Calculated properties

Ga2SbO5 in Cmcm by r²SCAN+rVV10 => net spin moment 0.00 Bohr magnetons per atom
BaNiF6 in R-3m by r²SCAN+U => net spin moment 0.00 Bohr magnetons per atom
Cd3BeTe4 in R3m by r²SCAN+rVV10 => net spin moment 0.00 Bohr magnetons per atom
YOCl (yttrium oxychloride) in Pmmn by r2SCAN meta-GGA => net spin moment 0.00 Bohr magnetons per atom